Calculated properties

Formula	Space group	System	Functional	Result
C54H58Sn2	P-1, triclinic	-	rVV10	bulk modulus 10 GPa
delafossite LaCuO2	R-3m	-0.8% biaxial strain in the (10-10) plane	r2SCAN+D4	energy relative to the unstrained cell 1.431 meV/atom; mean in-plane stress, positive in tension -1.603 GPa
Ti2AsPSe8	C2/m	-2.4% biaxial strain in the (001) plane	mBEEF	density of states within about 0.4 eV of the Fermi level 0.318 states/eV per atom
LaZnSn2	P2_1/m, monoclinic	-	DFT-PBEsol	volume 25 Å³/atom
PtPdCo3	Imm2	-	DFT (r2SCAN)	density of states within about 0.2 eV of the Fermi level 0.778 states/eV per atom; spin polarisation near the Fermi level -65.52 %; largest spin moment on one atom 2.042 μB
Ba2IrZnS6	Fm-3m, cubic	-	SCAN+rVV10	volume 22 Å³/atom
CuGa2PS2	I-4m2, tetragonal	+3% uniaxial strain along [001]	DFT-PBEsol	hole mass (harmonic mean over directions) 0.267 m_e
Ni3Pt4Cu	P4/mmm	+2% uniaxial strain along [001]	DFT-PBEsol	magnetic moment 0.4 μB/atom